When the (010) facet of CaLaCrWO$_{6}$ (space group #7) (top layer 2 O, then Ca, from the bulk band edges) is calculated with HSE06 hybrid DFT, the ionization potential (IP) is 3.97 eV.
When the (001) surface of NaDyNiWO6 (space group P21) (ending in half a plane of Na2O2 over 2 O, from the bulk band edges) is calculated with HSE06 hybrid DFT (remark: 4f levels left out), the ionization potential (IP) is 5.87 eV.
We ran r2SCAN meta-GGA on the (100) facet of Rb$_{3}$TiF$_{7}$ (space group #127) (top layer Rb, then F, from the bulk band edges) and found that its ionization potential (IP) is 6.41 eV.
We ran r2SCAN meta-GGA on the (001) facet of CuAu-ordered Ga$_{0.5}$Al$_{0.5}$N (top layer a half-occupied layer of Ga, then N, from the bulk band edges) and found that its ionization potential (IP) is 4.87 eV.
When the (10$\bar{1}$0) facet of HP-Bi$_{2}$O$_{3}$ (space group #159) (top layer O, then O, from the bulk band edges) is calculated with r2SCAN meta-GGA, the ionization potential (IP) is 5.62 eV.
We ran HSE06 hybrid DFT on the (101) facet of Rb$_{2}$PdH$_{4}$ (space group #136) (top layer Rb, then 2 H, from the bulk band edges) and found that its ionization potential (IP) is 5.01 eV.
When the (101) surface of PbTi3O7 (space group P21/m) (ending in O over Ti, from the bulk band edges) is calculated with r2SCAN meta-GGA, the ionization potential (IP) is 6.34 eV.
When the (11$\bar{1}$) facet of ZnPdF$_{5}$ (space group #15) (top layer Zn, then 2 F, from the bulk band edges) is calculated with r2SCAN meta-GGA, the ionization potential (IP) is 8.10 eV.
We ran HSE06 hybrid DFT on the (001) facet of BaDy$_{2}$PdO$_{5}$ (space group #127) (top layer a half-occupied layer of O, then Dy$_{2}$O, from the bulk band edges) (remark: 4f levels left out) and found that its ionization potential (IP) is 7.01 eV.
We ran HSE06 hybrid DFT on the (21$\bar{3}$4) facet of Ca$_{3}$MoO$_{6}$ (space group #148) (top layer Ca, then CaO$_{3}$, from the bulk band edges) and found that its ionization potential (IP) is 6.31 eV.
We ran r2SCAN meta-GGA on the (110) facet of zircon-type ScVO$_{4}$ (space group #141) (top layer 2 O, then ScV, from the bulk band edges) and found that its ionization potential (IP) is 8.22 eV.
We ran r2SCAN meta-GGA on the (100) facet of TiSn$_{2}$O$_{6}$ (space group #136) (top layer 3 O, then TiSn$_{2}$, from the bulk band edges) and found that its ionization potential (IP) is 8.06 eV.
When the (100) facet of AgZnPS$_{4}$ (space group #33) (top layer 2 S, then Zn, from the bulk band edges) is calculated with r2SCAN meta-GGA, the ionization potential (IP) is 6.22 eV.
When the (100) facet of RbCrI$_{3}$ (space group #15) (top layer I, then Rb, from the bulk band edges) is calculated with HSE06 hybrid DFT, the ionization potential (IP) is 5.33 eV.
When the (110) facet of YBi(AsO$_{4}$)$_{2}$ (space group #119) (top layer 2 O, then BiAs, from the bulk band edges) is calculated with HSE06 hybrid DFT, the ionization potential (IP) is 8.31 eV.
We ran HSE06 hybrid DFT on the (010) facet of Y$_{6}$RuI$_{10}$ (space group #2) (top layer I, then I and YI, from the bulk band edges) and found that its ionization potential (IP) is 4.26 eV.
When the (010) facet of Cd$_{3}$Se$_{2}$S (space group #9) (top layer Cd$_{2}$SeS, then Cd$_{2}$Se$_{2}$, from the bulk band edges) is calculated with HSE06 hybrid DFT, the ionization potential (IP) is 6.35 eV.
When the (101) facet of BaCo(SeO$_{3}$)$_{2}$ (space group #62) (top layer Ba, then 2 O, from the bulk band edges) is calculated with r2SCAN+U, the ionization potential (IP) is 5.44 eV.
We ran r2SCAN+U on the (010) facet of Ca$_{2}$CoIrO$_{6}$ (space group #14) (top layer O, then O, pattern: 2 of 2 that end so, from the bulk band edges) and found that its ionization potential (IP) is 6.25 eV.
When the (001) facet of Hf$_{3}$GeO$_{8}$ (space group #121) (top layer 2 O, then 2 Hf, from the bulk band edges) is calculated with r2SCAN meta-GGA, the ionization potential (IP) is 8.15 eV.
We ran HSE06 hybrid DFT on the (100) facet of Sr$_{2}$NiTeO$_{6}$ (space group #225) (top layer a half-occupied layer of Sr$_{2}$O$_{2}$, then NiTeO$_{4}$, Sr$_{2}$O$_{2}$ and NiTeO$_{4}$, from the bulk band edges) and found that its ionization potential (IP) is 4.89 eV.
When the (110) surface of PtIn6Ga2O8 (space group Fm-3m) (ending in half a plane of In over 2 O, from the bulk band edges) is calculated with HSE06 hybrid DFT, the ionization potential (IP) is 4.89 eV.
We ran r2SCAN meta-GGA on the (001) facet of Ca$_{4}$As$_{2}$S (space group #122) (top layer a half-occupied layer of S, then 2 Ca, from the bulk band edges) and found that its ionization potential (IP) is 3.81 eV.
We ran r2SCAN meta-GGA on the (001) facet of Y$_{4}$C$_{7}$ (space group #14) (top layer Y, then 2 C, from the bulk band edges) and found that its ionization potential (IP) is 3.10 eV.
When the (11-20) face of Mg3MnH7 (space group P6_3/mmc) (outermost layer a half layer of H, subsurface Mg3MnH3, from the bulk band edges) is calculated with r2SCAN meta-GGA, the ionization potential (IP) is 4.40 eV.
We ran r2SCAN+U on the (110) facet of Li$_{2}$FeBr$_{4}$ (space group #65) (top layer a half-occupied layer of Li, then 2 Br, from the bulk band edges) and found that its ionization potential (IP) is 5.84 eV.
We ran HSE06 hybrid DFT on the (0001) surface of RbMg(CO3)F (space group P-62m) (ending in MgCO3 over RbF, from the bulk band edges) and found that its ionization potential (IP) is 7.19 eV.
When the (103) facet of Cu$_{2}$MgSiS$_{4}$ (space group #121) (top layer S, then Si, from the bulk band edges) is calculated with r2SCAN meta-GGA, the ionization potential (IP) is 5.48 eV.
We ran r2SCAN meta-GGA on the (1-10) surface of Cu4Mo5O17 (space group P-1) (ending in O over Cu, O and 2 O, from the bulk band edges) and found that its ionization potential (IP) is 5.77 eV.
We ran r2SCAN+rVV10 on the (010) face of KBiP2S7 (space group P2_1/c) (outermost layer S, subsurface KS, from the bulk band edges) and found that its ionization potential (IP) is 5.88 eV.
We ran r2SCAN meta-GGA on the (100) facet of MgIn$_{2}$F$_{4}$ (space group #15) (top layer In, then F, from the bulk band edges) and found that its ionization potential (IP) is 3.97 eV.
When the (11$\bar{2}$0) facet of CdAlSbS (space group #160) (top layer CdAlSbS, then CdAlSbS, from the bulk band edges) is calculated with r2SCAN+rVV10, the ionization potential (IP) is 5.10 eV.